Calculations on the initial uptake of HfCl4 after the inhibitor CF3COOH (100 Pa; a layer with a one-molecule gap in each cell wherever it stays) on bare W(110) versus amorphous Si3N4 with 4.3 NH2 and 4.3 NH per nm² (precursor at 10 Pa) with transition-state theory on optB88-vdW//r2SCAN+rVV10 (no better than guessing on published processes) (remark: r2SCAN+rVV10 missed its lab check on sticking probabilities; first steps on ideal surfaces, not a film's selectivity; one patch of a glass that a learned potential made; the slab has a lower form; this approach missed its lab check on selectivity; uptake on Si3N4 may be too high; uptake on W(110) is rough) yield a log10 uptake rate on W(110) minus log10 uptake rate on Si$_{3}$N$_{4}$ at 150 °C of 3.1 and a log10 uptake rate on W(110) minus log10 uptake rate on Si$_{3}$N$_{4}$ at 250 °C of 2.8.